First-principles data

crystal & space group & case & method & mean in-plane tensile surface stress [N/m] \\
\hline
In$_3$Sr$_5$(101) surface & I4/mcm & a half-occupied layer of Sr termination above Sr and In & r²SCAN & 0.4 \\